DFT results

Within HSE, BaSr3Te4 in Cmmm is found to have a computed lowest direct bandgap of 2.425 eV.
Within MVS, RbZnAuS2 in Cmme, No. 67 is found to have a computed lowest direct bandgap of 2.551 eV.